DFT results

Crystal	Symmetry	System	Theory	Remark	Result	experiment
substitutional vanadium (V on W) in free-standing 1L 2H-WSe2	-	-	r2SCAN+rVV10	such values missed their lab check	(+1/0) charge transition level above the VBM -0.25 eV; (+1/0) charge transition level below the CBM 1.96 eV; ε(+1/0) − E_vac -5.60 eV; (0/-1) charge transition level above the VBM 0.50 eV; (0/-1) charge transition level below the CBM 1.20 eV; ε(0/-1) − E_vac -4.85 eV	-
monoclinic HfO2	P21/c	Mo on Hf's site	DFT-HSE06	less sure for a partly filled d or f shell; the host's gap may be too narrow	(+2/+1) charge transition level above the VBM 1.97 eV; (+2/+1) charge transition level below the CBM 3.71 eV; (+1/0) charge transition level above the VBM 2.59 eV; (+1/0) charge transition level below the CBM 3.10 eV; (0/-1) charge transition level above the VBM 3.96 eV; (0/-1) charge transition level below the CBM 1.72 eV	-
O on S's site beside a vacancy of S in the same plane in free-standing monolayer 2H-MoS2	-	-	r2SCAN+rVV10	such values missed their lab check	(+1/0) charge transition level above the VBM -0.19 eV; (+1/0) charge transition level below the CBM 1.96 eV; ε(+1/0) − E_vac -6.35 eV; (0/-1) charge transition level above the VBM 1.56 eV; (0/-1) charge transition level below the CBM 0.21 eV; ε(0/-1) − E_vac -4.60 eV	-
alpha-quartz silicon(IV) oxide	P3_221	point defect N_i	DFT-HSE06	a lower state may be missing; the host's gap may be too narrow; this method missed its lab check	(-1/-3) charge transition level above the VBM 6.28 eV; (-1/-3) charge transition level below the CBM 1.54 eV	-
alpha-aluminum(III) oxide	R-3c	point defect Mo_i	DFT-HSE06	a lower state may be missing; less sure for a partly filled d or f shell; an unsure finite-size correction; the carriers may be the host's own; a charge may not be stable; the host's gap may be too narrow; the guest may have taken a host atom's site; this method missed its lab check	(+6/+5) charge transition level above the VBM 0.50 eV; (+6/+5) charge transition level below the CBM 7.61 eV	-
GaP (gallium monophosphide)	-	point defect Mg_Ga	HSE06 + a hydrogenic model with r2SCAN's band mass	not checked against measurements	(0/-1) charge transition level above the VBM 0.06 eV; (0/-1) charge transition level below the CBM 2.20 eV	GaP (F-43m): defect level above the valence band 60 meV (for Mg, acceptor, Ga site), defect level above the valence band 59.9 meV (for Mg, acceptor)
monoclinic InGaZnO4 (indium gallium zinc oxide)	P2/m	point defect Ir_Ga, cation-ordered cell, M = 1 μB at charge +3, M = 0 μB at charge +2	DFT-HSE06	-	(+3/+2) charge transition level above the VBM 0.07 eV; (+3/+2) charge transition level below the CBM 2.95 eV	-
Mn substituting for Mo adjacent to V_Te in free-standing monolayer 2H-MoTe2	-	-	r2SCAN+rVV10	such values missed their lab check	(-1/-2) charge transition level above the VBM 1.58 eV; (-1/-2) charge transition level below the CBM -0.41 eV; ε(-1/-2) − E_vac -3.49 eV	-
beta-gallium sesquioxide	-	point defect Mn_Ga, Ga site, CN = 6 (O), d_avg = 2.00 Å, M = 4 μB (q = 0), 5 μB (q = -1)	DD-r2SCAN	-	(0/-1) charge transition level above the VBM 3.84 eV; (0/-1) charge transition level below the CBM 1.70 eV	-
monoclinic zirconium(IV) oxide	-	point defect Os_Zr, lowest formation energy configuration for each q	DD-r2SCAN	not checked against measurements	(0/-1) charge transition level above the VBM 3.95 eV; shift per unit pressure of the (0/-1) defect level measured from the valence band edge, ET − EV 14 meV/GPa; pressure coefficient of the energy separation from the (0/-1) level up to the CBM -12 meV/GPa	-
monolayer puckered SnS (free-standing) containing O_S	-	-	dielectric-dependent range-separated hybrid r2SCAN	the defect holds the carrier little better than the perfect sheet does; an unsure charge correction; such values missed their lab check	(+2/0) charge transition level above the VBM 0.27 eV; (+2/0) charge transition level below the CBM 2.81 eV; ε(+2/0) − E_vac -5.40 eV	-
AlN (aluminium nitride)	-	point defect K_Al, lowest formation energy configuration for each q	DFT-r2SCAN	the spin is unsure; not checked against measurements	(0/-1) charge transition level above the VBM 1.19 eV; shift per unit pressure of the (0/-1) defect level measured from the valence band edge, ET − EV 2 meV/GPa; pressure coefficient of the energy separation from the (0/-1) level up to the CBM 40 meV/GPa	-